Calculated properties

formula; symmetry; case; method; result
Al₂GaInN₃P; Cm; -; r²SCAN; energy of mixing ΔE_mix (reference states: Ga₂Al₂N₃P and In₂Al₂N₃P, both in space group Cmm2) 15.49 meV atom⁻¹
Au₃Y; Pmmn; (001) face, d_slab = 15.3 Å; MVS; E_vac − E_F 3.5 eV
La₂STe₂; Cmc2₁; (110) face, d_slab = 8.7 Å; PBEsol+D3(BJ); CBM depth below vacuum 3.8 eV
Ta4MoCr; P4/mmm; (110) surface, 6.7 Å film; r2SCAN+rVV10; E_vac − E_F 4.8 eV
In₂Sr₈P; P-1; neutral In self-interstitial, calculated in a cell of 33 atoms; r2SCAN+SOC; density of states N(E) averaged over approximately E_F ± 0.4 eV 0.768 states/eV per atom
FeCoNiAl; F-43m; Mn substituting for Co, 1 in 8; HSE06; "density of states N(E) averaged over approximately E_F ± 0.4 eV 0.168 states/eV per atom; spin polarization ratio near the Fermi energy 33.13 %; largest local magnetic moment (spin contribution) 3.400 μ_B"
AlMnWMo; F-43m; -; PBEsol; calculated energy gap 0.0 eV
MoCu₆O₈; Pm-3; neutral interstitial He, 30-atom cell, μ_i = μ_i(pure element); r²SCAN; energy of formation 0.2 eV
D03 Fe3Ga; Fm-3m; Si substituting for Fe (next to 8 Fe), 8.33% Si; TM; "density of states N(E) averaged over approximately E_F ± 0.4 eV 0.925 states/eV per atom; spin polarization ratio near the Fermi energy -27.71 %; total magnetization of the cell 19.48 μ_B; largest local magnetic moment (spin contribution) 2.503 μ_B"
WLaMgNaO₆; C2/m; Rb at the Na position, 1 out of 4; r2SCAN+D3(BJ); substitution energy E_sub 0.2 eV
Sc2W2C3; C2/m; (110) surface, 9.1 Å film; HSE06; E_vac − E_F 2.8 eV
NbPd2; -; (110) film, about 9 Å thick, with Hf for the outermost Nb; PBEsol; density of states N(E) averaged over approximately E_F ± 0.2 eV 0.611 states/eV per atom